DFT results

## bare monoclinic-phase HfO2 (001) substrate, surface O atom (bonded to Hf, and to C of the adsorbate; 0.6 Å above the adsorbate-free surface's top heavy atom) beside intact adsorbed Mo(CO)6, 0.95 nm⁻² coverage
r2SCAN+rVV10 results
remark: the surface is metastable, as it has a lower form; a bond of the surface opens
O–Hf bond length: 2.07 Å
surface–adsorbate O–C bond length: 1.27 Å